DFT results

HSE06 run on Ag3AlF8 in P1 finished: calculated bandgap energy = 0.5 eV
r²SCAN run on trigonal GaScTeO6 in P-31c finished: band gap pressure coefficient = 29.5 meV/GPa, calculated bandgap volume deformation potential αV = -5.11 eV, calculated logarithmic volume derivative of the minimum direct bandgap = -5.51 eV, bulk modulus −V(∂P/∂V) = 173 GPa